Y₂Ni₂O₇ (yttrium nickel oxide) (space group Fd3̄m) by a learned potential, Reuss's bound at 300 K, on a structure that the potential relaxed and DFT didn't -> MLIP-predicted bulk modulus (Reuss average) at room temperature 194.3 GPa